ReSSe (space group #160) by PBE+D3(BJ) -> compression modulus 56 GPa
KTi2TaO6 (potassium titanium tantalum oxide) (space group #99), under 15 GPa pressure by DFT-r2SCAN (remark: not the ground state) -> mean atomic volume 11.4 Å³ per atom
CGe2Si3 (space group #119) by DFT-PBE -> ΔH_f 0.31 eV atom⁻¹
W2NbC3 (tungsten niobium carbide) (space group #164) by DFT-PBE -> crystal density 12.83 g/cm3, average distance from each atom to its closest neighbor 2.187 Å, unit-cell edge length a 3.112 Å, lattice parameter c 7.668 Å, average distance from the W site to its 6 nearest neighbors 2.193 Å
MnNi2Ge2 (manganese nickel germanide) (space group #63), (100) plane strained biaxially by -1% by DFT (LDA) (remark: doubtful) -> mean atomic volume 12.6 Å³ per atom
hcp iron by EAM (force field) (remark: without LO-TO splitting) -> highest Γ-point phonon frequency 260 1/cm
WSeTe, sheet, +2.4% biaxial strain in its plane by DFT (LDA) -> conduction band minimum below the vacuum level 4.22 eV
O8Si3Ti (space group #5) by DFT-PBEsol -> mean atomic volume 17.2 Å³ per atom